Computed values

r²SCAN gives La2Au2SnGe (P3m1) a colour CIELAB (L*) of 76, a colour CIELAB (a*) of 5, a colour CIELAB (b*) of 2 and a colour CIELAB (C*) of 6.